α-cristobalite SiO2(101) with an F coverage of 4.9 nm⁻², etch step (*O)2SiF2 + Cl(g) → (*O)SiClF2 + *O• (Cl• breaking the Si-O back bond, from the Si side; once the site has reacted with 1 HF), 1.63 nm² cell; r2SCAN+rVV10; length of the new Si-Cl bond in the product: 2.01 Å
Si(110) with a single hydrogen atom chemisorbed on each first-layer silicon atom, etch step (*Si)(*SiH)2Si• + CH3Cl(g) → (*Si)(*SiH)2SiCl + CH3(g) (the dangling bond taking Cl from CH3Cl), 1.25 nm² cell; r2SCAN+rVV10; length of the new Si-Cl bond in the product: 2.09 Å
Si0.5Ge0.5(100)-(2×1), with one Cl on each dimer atom, etch step Cl(g) → Cl (on its neighbour Si), with none of the surface's bonds parted (the first reaction of Cl• near the Si-Si back bond of (*Ge)(*GeCl)(*Si)SiCl), 1.22 nm² cell; r2SCAN+rVV10 (remark: its electronic state is in doubt; one random arrangement of the alloy); length of the new Si-Cl bond in the product: 2.28 Å